DFT results

## amorphous In-Zn-O with In:Zn = 2:1, In atom (bonded to 5 O; 3.26 Å from the defect) at an O vacancy (charge +2; the missing O was bonded to 1 In and 3 Zn; nearest metals Zn at 1.8 Å, Zn at 2.0 Å, In at 2.7 Å, Zn at 2.7 Å and In at 3.3 Å)
HSE06 on r2SCAN geometries results
remark: such values missed their lab check, which had only other elements; a learned potential made the glass
¹¹⁵In quadrupolar coupling constant C_Q: 275 MHz

## amorphous In-Zn-O with In:Zn = 5:1, In atom (bonded to 6 O; to 5 O without the defect; 2.90 Å from the defect) at an O vacancy (charge +2; the missing O was bonded to 4 In; nearest metals In at 1.8 Å, In at 2.4 Å, In at 2.9 Å, In at 3.0 Å and Zn at 3.2 Å)
r²SCAN results
remark: such values missed their lab check, which had only other elements; a learned potential made the glass
¹¹⁵In quadrupolar coupling constant C_Q: -236 MHz
electric field gradient asymmetry parameter: 0.12